Crystal	Case	Functional	Remark	Result
gas-phase reaction C6H5NH2 + Si(CH3)(OSiH3)3 → CH4 + Si(OSiH3)3(NHC6H5)	second reactant: a molecular model of a methyl; surface modeled: a low-k organosilicate	r2SCAN-D4//ωB97X-D3(BJ)	not checked against measurements	activation enthalpy ΔH‡ at 298 K for the singlet pathway from isolated reactants 191.0 kJ mol⁻¹
3C-SiC (F-43m) with Al on 1.56% of the C sites (7.6×10²⁰ cm⁻³)	periodic array of neutral dopants, at the undoped r2SCAN lattice, no spin-orbit coupling	r2SCAN	not checked against measurements	doping-induced valence band edge shift (aligned at the host cores) -0.113 eV; unfolded weight at the valence band edge E_v 85 %; proportion of the VBM wavefunction residing on Al 0.5 %; valence band edge spin splitting (minority minus majority) 0.010 eV; CBM shift upon doping, with host-core alignment 0.012 eV; unfolded spectral weight of the conduction band minimum 98 %
amorphous InGaZnO4 generated with a cooling rate of 3 K/ps	Ga atom (bonded to 4 O; to 5 O without the defect; 2.27 Å from the defect) at an O vacancy holding one H (charge -1; as H on metal; the missing O was bonded to 2 Ga and 2 Zn; nearest metals Zn at 1.3 Å, Zn at 1.6 Å, Ga at 2.3 Å, In at 2.8 Å and Ga at 3.2 Å)	r2SCAN	not checked against measurements; a learned potential made the glass; it may ionize in a larger cell; metals trap two of the electrons, and in HSE06 such forms are almost never as stable as charge +1; without the cell's charged background, about 0.2 eV higher per unit of positive charge; with the core hole its sign may differ	initial-state Ga 1s core-level binding energy shift relative to the Ga average in the defect-free film 0.15 eV; initial-state Ga 1s core-level shift (CLS) from the same atom's binding energy in the pristine structure 0.18 eV
gas-phase reaction Ga(NEt2) → Ga(NHEt) + C2H4	-	transition-state theory on PBE0-D3(BJ)	not checked against measurements; a lower saddle may have been missed	log10(k∞/s⁻¹) at 200 °C -16.1; log10(k∞/s⁻¹) at 300 °C -10.9; log10(k∞/s⁻¹) at 400 °C -7.3
dissociation of adsorbed H2 into 2 H adatoms on Rh(111) with CO preadsorbed at 9.9 nm⁻²	1.01 nm² cell	harmonic transition-state theory on RPBE//rev-vdW-DF2	the reactant is unbound in this method, so this means little	log10 k_fwd (s⁻¹) at 200 °C 12.3; log10 k_fwd (s⁻¹) at 300 °C 12.4; log10 k_fwd (s⁻¹) at 400 °C 12.5
wurtzite CoO(0001) with 5.7 bridging OH per nm² (a model of cobalt's native oxide)	reaction BuPO3H2 → O2P(OH)Bu* + H* (by O-H scission; BuPO3H2 = butylphosphonic acid), 1.40 nm² cell	HSE06-D3(BJ)//r2SCAN+rVV10	not checked against measurements	reaction energy from the separated reactants to the adsorbed products, with the surface annealed -3.00 eV
clean (0001) facet of Ru	MoO2Cl2 adsorbed on a full inhibitor layer of acetic acid (bound by AcOH → C2H3O2* + ½ H2; 7.6 per nm²), less one molecule per cell,, 1.57 nm² cell	transition-state theory on rev-vdW-DF2//r2SCAN+rVV10	not checked against measurements; the adsorbed precursor is ionized, so this holds only at about one per cell; with estimated vibrations	Arrhenius activation energy E_a,des for desorption of the intact molecule, T = 400 °C 0.48 eV; decadic logarithm of the molecular desorption rate constant in s⁻¹ at 250 °C 11.8; decadic logarithm of the molecular desorption rate constant in s⁻¹ at 400 °C 12.8
polar orthorhombic (Pca21) ZrO2 with Y on 3.12% of the cation sites and Ta on 3.12% of the cation sites	stress-free, one quasi-random Zr30YTaO64 cell, uniform polarization reversal through the tetragonal structure	r2SCAN+rVV10	-	average volume per cation in the transition-state structure 34.06 Å3; calculated energy band gap (at the transition state) 4.4 eV
formation of Si(NH2)(NHSiH3)2(OP(O)(OH)2) and SiH3(NH2) from Si(NH2)(NHSiH3)3 and H3PO4 in water	undissociated molecules at 1 mol/L in pure water, no explicit solvent	LC-ωPBE-D3(BJ)/SMD//B3LYP-D4	checked against only a few measurements	change in Gibbs energy on reaction at 25 °C -60.6 kJ mol⁻¹
α-cristobalite SiO2(101) with 4.9 OCH3 per nm²	band of the symmetric C-H stretch of CH3 bonded to O (8 modes per cell), 1.6 nm² cell	PBEsol	not checked against measurements; rough, from few k-points	sum of the two in-plane components of the infrared intensity per cell 210 km/mol
CH2OH* → CH2* + OH* step on the Al-terminated (110) facet of γ-TiAl	-	rev-vdW-DF2	not checked against measurements	ΔE of reaction with adsorbates at infinite separation -1.86 eV
a-Al2O3 (7.2 OH/nm²)	tetrakis(dimethylamido)molybdenum adsorbed on a full inhibitor layer of bis(dimethylamino)dimethylsilane (bound by SiMe2(NMe2)2 + H* → SiC4H12N* + C2H7N; 1.8 per nm²), less one molecule per cell,, 1.11 nm² cell	r2SCAN+rVV10	its electronic state is in doubt; one patch of a glass that a learned potential made; the slab has a lower form	shortest Mo–O distance between the molecule and the surface (Mo in the molecule, O in the surface) 2.44 Å; shortest N–Al distance between the molecule and the surface (N in the molecule, Al in the surface) 1.99 Å; Δz of the precursor's Mo from the undisturbed layer's top heavy atom, positive above it -0.7 Å; Bader net charge of the adsorbate -0.01 e